Simulation summary

[HSE06] SiO2 on Si(110), added Cl atom (bonded to 1 Si at 2.01 Å; 4.9 Å into the amorphous SiO2 from the interface) at a Si dangling bond (backed by three O) with added Cl (charge 0; 4.6 Å into the amorphous SiO2 from the interface) in a stack (remark: one small model of the interface): chlorine partial atomic charge (IAO scheme, ground state) = -0.27 e